DFT results

monoclinic HfO2 (P21/c), interstitial Mo, net spin 1 μB at charge +3 and 2 μB at charge +2, in a metastable form at charge +3 by r2SCAN (remark: the host also self-traps holes; such barriers missed their lab check, and real ones can be far lower) => classical barrier to hole trapping by the defect in charge state +2, from configuration-coordinate curves 0.29 eV, Marcus barrier for valence-band hole capture by the +2 charge state 0.27 eV
gas-phase dissociative ionization e⁻ + Et2S → CH3CH2S + C2H5⁺ + 2 e⁻, parent molecule: diethyl sulfide by B2GP-PLYP-D3(BJ)//ωB97X-D3(BJ) (remark: not checked against measurements) => thermochemical onset at 0 K 11.03 eV